Simulation summary

Q: What does SOGGA give for CdK₂Cs₂P₂ (space group R3̄m)?
A: The theoretical band gap is 0.67 eV.

Q: What does HSE06 give for the (112̄0) surface plane of CuAuV₄C₂ (space group P6̄m2) (thickness t = 4.3 Å)?
A: The theoretical band gap is 0.00 eV.

Task: estimate the r²SCAN+rVV10 result for a nanosheet of AgP₂BiSe₆ (space group R3̄) (1-layer-thick film) (remark: doubtful).
Answer: electron affinity 4.01 eV

Q: What does HSE06 give for the (101̄0) surface plane of Al₃FeLa₃Si₂ (space group P6̄2m) (thickness t = 6.1 Å)?
A: The theoretical band gap is 0.00 eV.

Task: estimate the GAM result for a Te-for-Cu substitution in Cu₂SrO₂ (space group I4₁/amd) (site fraction 1/12) (remark: doubtful).
Answer: net spin moment of the cell 0.270 μB and largest spin moment on one atom 0.062 μB

Q: What does r2SCAN give for a neutral Si vacancy (next to 2 Ge and 2 Si) in SiGe (space group R3) (periodic cell with 32 atoms)?
A: The mean outward shift of the defect site's first shell of neighbours is -0.353 Å and the largest shift of a host atom is 1.264 Å.

Task: estimate the PBEsol result for a neutral Sc-on-Au antisite (next to 3 Au, 12 Ni and 1 Sc) in ScNi8Au3 (space group R3m) (36-atom cell, from the pure elements).
Answer: defect formation energy -2.43 eV

Task: estimate the r²SCAN+SOC result for a neutral native Ca interstitial in Sn₃GaPt₄Ca₂ (space group P4̄m2) (30-atom cell, chemical potentials of the pure elements) (remark: doubtful: it includes the strain energy of another functional's geometry).
Answer: defect formation energy 1.29 eV